DFT results

In$_3$Sn (Pmmn, no. 59) by PBEsol => D$_{calc}$ 7.395 g/cc, mean distance to the closest neighbouring atom 3.230 angstrom, a-axis length 5.469 angstrom, b 6.943 angstrom, c 5.478 angstrom, ⟨d$_{NN}$⟩ (In site, 12-fold coordination) 3.356 angstrom
Ga$_3$InSb$_4$ (R3m, no. 160) by LDA (remark: without LO-TO splitting) => highest-frequency Γ mode without LO–TO splitting 222 cm⁻¹
Cs$_3$KLi$_2$P$_2$ (Pm, no. 6) by vdW-DF => conduction-band effective mass 0.22 m_0
CoIrW$_2$ (I4/mmm, no. 139) by r2SCAN => lowest Γ-point phonon frequency excluding acoustic modes (imaginary reported as negative) 134.8 cm⁻¹